Calculated properties

| Compound | System | Theory | Remark | Mean bond length of NH bound to 3 cations (at the surface) [Å] | Mean Bader charge of NH bound to 3 cations (at the surface) [e] | Mean bond length of O bound to 2 cations (at the surface) [Å] | Mean Bader charge of O bound to 2 cations (at the surface) [e] | Mean bond length of O bound to 3 cations (at the surface) [Å] | Mean Bader charge of O bound to 3 cations (at the surface) [e] |
|---|---|---|---|---|---|---|---|---|---|
| free-standing HfO2 slab (parent phase: polar orthorhombic Pca21, orientation: (110), cation layers: 8) | top and bottom surfaces each with 1 NH replacing oxygen per 36 Å² cell, polar direction c | r²SCAN+rVV10 | not checked against measurements | 2.25 | -1.20 | 2.01 | -1.27 | 2.08 | -1.31 |